Calculated properties

crystal	symmetry	method	result
Sr2MgIr2	C2/c	DFT-r2SCAN	electron occupation of the 5d subshell per iridium atom 8.6; E$_F$-referenced center of mass of the occupied Ir 5d partial DOS -1.97 eV
CuMnLa$_2$N	P4/mmm, No. 123	DFT-r2SCAN	electron occupation of the 3d subshell per copper atom 9.7; E$_F$-referenced center of mass of the occupied Cu 3d partial DOS -2.83 eV; electron occupation of the 2p subshell per nitrogen atom 4.1; E$_F$-referenced center of mass of the occupied N 2p partial DOS -4.06 eV
Fe$_4$La$_3$SrO$_{12}$	Pm, No. 6	r²SCAN+U	electron occupation of the 5d subshell per lanthanum atom 1.1; E$_F$-referenced center of mass of the occupied La 5d partial DOS -3.33 eV; electron occupation of the 4f subshell per lanthanum atom 0.2; E$_F$-referenced center of mass of the occupied La 4f partial DOS -2.44 eV; electron occupation of the 3d subshell per iron atom 5.6; E$_F$-referenced center of mass of the occupied Fe 3d partial DOS -5.96 eV
Co$_3$Tb$_2$Ge$_5$	Ibam, No. 72	DFT-r2SCAN	electron occupation of the 4p subshell per germanium atom 2.8; E$_F$-referenced center of mass of the occupied Ge 4p partial DOS -3.62 eV
Ba3(BO3)Br3	P-1	r²SCAN+rVV10	electron occupation of the 4p subshell per bromine atom 5.8; normalized first moment of the occupied Br 4p projected density of states about the VBM -1.53 eV
Zn4CrSe5	Cm	DFT-r2SCAN	electron occupation of the 3d subshell per zinc atom 10; E$_F$-referenced center of mass of the occupied Zn 3d partial DOS -7.35 eV; electron occupation of the 3d subshell per chromium atom 4.7; E$_F$-referenced center of mass of the occupied Cr 3d partial DOS -1.69 eV; electron occupation of the 4p subshell per selenium atom 5.1; E$_F$-referenced center of mass of the occupied Se 4p partial DOS -3.44 eV
Fe$_5$TaTi$_4$	P4/mmm, No. 123	DFT-r2SCAN	electron occupation of the 3d subshell per titanium atom 2.9; E$_F$-referenced center of mass of the occupied Ti 3d partial DOS -2.32 eV; electron occupation of the 5d subshell per tantalum atom 4.1; E$_F$-referenced center of mass of the occupied Ta 5d partial DOS -2.98 eV; electron occupation of the 3d subshell per iron atom 7.0; E$_F$-referenced center of mass of the occupied Fe 3d partial DOS -2.01 eV
Sr4AlSi3	Pmm2	DFT-r2SCAN	electron occupation of the 3p subshell per aluminum atom 2.8; E$_F$-referenced center of mass of the occupied Al 3p partial DOS -1.70 eV; electron occupation of the 3p subshell per silicon atom 3.6; E$_F$-referenced center of mass of the occupied Si 3p partial DOS -2.22 eV